PbGe in F-43m by revPBE => DOS near EF (about ±0.2 eV) 0.195 states/eV per atom, mean Fermi speed 7.648 10⁵ m/s